DFT results

With DFT (LDA), we obtain for Co4Pd3Ni (C222, no. 21) an electronic density of states near the Fermi level (within about 0.2 eV) of 1.249 states/eV per atom, a spin polarisation in the vicinity of the Fermi level of -73.39 % and a max. atomic spin moment ms of 1.812 μB.
Calculations on TaNO (I41md) (+0.75% biaxial strain in the (001) plane) with DFT (PBEsol) yield a static dielectric constant of 37.5.
With DFT (r2SCAN), we obtain for CuIrScMg (F-43m, no. 216) a V/N of 15.9 Å^3/atom.
Calculations on Ag2PbSe2 (I4/mmm, no. 139) with PET-OMat-S (machine-learned potential) yield a heat of formation of -0.19 eV atom⁻¹.